Calculated properties

Within r2SCAN meta-GGA, a (10-1) slab of monoclinic Sr2SnGe (P2_1/m, No. 11) (top layer 2 Sr, then SnGe) is found to have a mean in-plane tensile surface stress of 0.6 N/m.
Within r2SCAN meta-GGA, the (01-18) surface of Hf3TiN4 (R-3m) (ending in Hf3TiN4 over Hf3TiN4) is found to have a mean in-plane tensile surface stress of 4.6 N/m.